Simulation summary

We ran r2SCAN+rVV10 on Zr6CN (space group P312) and found that its calculated band gap is 0.0 eV.